Simulation summary

Q: What does ωB97M-V//ωB97X-D3(BJ) give for gaseous VH(OEt)3⁻ (triplet, anion of: triethoxohydridovanadium) (remark: the singlet is spin-contaminated, so the true gap is probably about twice this)?
A: The electronic energy of the singlet relative to the triplet is 0.52 eV.

Task: estimate the PBE0-D3(BJ)//ωB97X-D3(BJ) result for gaseous Ni(OH)(hfac) (name: (hexafluoroacetylacetonato)(hydroxo)nickel) (remark: the singlet is spin-contaminated, so the true gap is probably about twice this).
Answer: electronic energy of the singlet relative to the triplet 0.40 eV

Q: What does PBE0-D3(BJ)//ωB97X-D3(BJ) give for gaseous Ru(CO)2(tBu-dad) (name: dicarbonyl(1,4-di-tert-butyl-1,4-diazabutadiene)ruthenium) (remark: the singlet is spin-contaminated, so the true gap is probably about twice this; a ground state's spin is unsure)?
A: The electronic energy of the singlet relative to the triplet is 0.03 eV.

Q: What does PBE0-D3(BJ)//ωB97X-D3(BJ) give for gaseous In(NMe3)⁻ (triplet, in loosely held pieces, anion of: (trimethylamine)indium) (remark: the singlet is spin-contaminated, so the true gap is probably about twice this)?
A: The electronic energy of the singlet relative to the triplet is 0.16 eV.